First-principles data

a-HfO$_2$ with a surface OH coverage of 6.7 per nm², reaction C6H11O* + H2 → C6H12O + H* at a full inhibitor layer of 3-hexyne (bound by hexyne + H* → C6H11*; 2.5 per nm²), 1.19 nm² cell
functional: rev-vdW-DF2//r2SCAN+rVV10
remark: r2SCAN+rVV10 missed its lab check on layers' densities and losses; a lower path may exist; one patch of a glass that a learned potential made; the reference surface relaxed to a lower form
transition-state level, with the zero of energy at the separated reactants: 1.42 eV

amorphous Si$_3$N$_4$ with 4.3×10¹⁴ cm⁻² NH$_2$ and 4.3×10¹⁴ cm⁻² NH, reaction [C4H10O3Si]H* + Hf(NMe2)4 → [C4H10O3Si]Hf(NMe2)3* + HNMe2 (Hf(NMe2)4 = tetrakis(dimethylamido)hafnium) at a full inhibitor layer of butyltrihydroxysilane (bound by Si(nBu)(OH)3 + NH2* → SiC4H11O3* + NH3; 3.4 per nm²), less one molecule per cell,, 1.16 nm² cell
functional: optB88-vdW//r2SCAN+rVV10
remark: not checked against measurements; an unconfirmed saddle; its edge-sharing tetrahedra may be unusually reactive; one patch of a glass that a learned potential made; the reference layer relaxed to a lower form; the slab has a lower form
transition-state level, with the zero of energy at the separated reactants: -1.49 eV
energy barrier with respect to the adsorbed state: 0.18 eV

a-Al$_2$O$_3$ with a surface OH coverage of 7.2 per nm², reaction MoF6 → MoF5* + F* at a full inhibitor layer of (dimethylamino)trimethylsilane (bound by SiMe3(NMe2) + H* → SiC3H9* + C2H7N; 2.7 per nm²), 1.11 nm² cell
functional: optB88-vdW//r2SCAN+rVV10
remark: not checked against measurements; one patch of a glass that a learned potential made; the slab has a lower form
transition-state level, with the zero of energy at the separated reactants: 1.81 eV
energy barrier with respect to the adsorbed state: 2.44 eV
ΔE‡ shift of the TS level by the inhibitor (inhibited − uninhibited, best site on each): 3.44 eV
adsorbed-product state energy with respect to the isolated reactants: -0.10 eV

bare Ru(0001) surface, reaction [C6H17N2Si]* + Ru(dmbd)(CO)3 → [C6H17N2Si]Ru(dmbd)(CO)2* + CO (Ru(dmbd)(CO)3 = tricarbonyl(2,3-dimethylbutadiene)ruthenium) at a full inhibitor layer of bis(dimethylamino)dimethylsilane (bound by SiMe2(NMe2)2 → SiC6H17N2* + ½ H2; 1.9 per nm²), 1.57 nm² cell
functional: rev-vdW-DF2//r2SCAN+rVV10
remark: not checked against measurements; an unconfirmed saddle
transition-state level, with the zero of energy at the separated reactants: 1.15 eV
energy barrier with respect to the adsorbed state: 1.60 eV

amorphous SiO2 with 4.1 OH per nm², reaction O-H* + Hf(MeCp)2Me2 → O-Hf(MeCp)2Me* + CH4 (Hf(MeCp)2Me2 = dimethylbis(methylcyclopentadienyl)hafnium) at a full inhibitor layer of bis(dimethylamino)dimethylsilane (bound by SiMe2(NMe2)2 + H* → SiC4H12N* + C2H7N; 2.1 per nm²), 1.45 nm² cell
functional: r2SCAN+rVV10
remark: not checked against measurements; one patch of a glass that a learned potential made; the slab has a lower form
transition-state level, with the zero of energy at the separated reactants: 0.65 eV
energy barrier with respect to the adsorbed state: 1.52 eV
ΔE‡ shift of the TS level by the inhibitor (inhibited − uninhibited, best site on each): 1.17 eV
adsorbed-product state energy with respect to the isolated reactants: -0.97 eV
energy of the separated products relative to the separated reactants: -1.10 eV

organosilicate glass (SiCOH) with two methyl groups to three Si (modelled as Si27C18O45H54), reaction Si-CH3 + NH3 → Si-NH2 + CH4 of one molecule with one Si-CH3 bond, lowest found in a search over such bonds
functional: PBE0-D3(BJ) on r2SCAN+rVV10 geometries
remark: barely checked against measurements; the glass is a bond-switching model; probably about 0.2 eV too low, to judge by coupled cluster on molecules
E(TS) − E(free molecule) − E(empty glass): 1.85 eV

pristine (100) surface of TiN, reaction HfCl4 → HfCl4* (between the inhibitors) at a full inhibitor layer of acetylacetone (enol) (bound by Hacac → C5H7O2* + ½ H2; 3.4 per nm²), less one molecule per cell,, 1.78 nm² cell
functional: r2SCAN+rVV10
remark: not checked against measurements; the top may be a constrained point on the way into the layer
transition-state level, with the zero of energy at the separated reactants: -1.12 eV

bare W(110) surface, reaction [C5H14NSi]* + AlEt3 → Et* + [C5H14NSi]AlEt2* (AlEt3 = triethylaluminium) at a full inhibitor layer of (dimethylamino)trimethylsilane (bound by SiMe3(NMe2) → SiC5H14N* + ½ H2; 2.0 per nm²), 1.48 nm² cell
functional: r2SCAN+rVV10
remark: not checked against measurements
transition-state level, with the zero of energy at the separated reactants: 1.34 eV
energy barrier with respect to the adsorbed state: 2.01 eV
adsorbed-product state energy with respect to the isolated reactants: 0.16 eV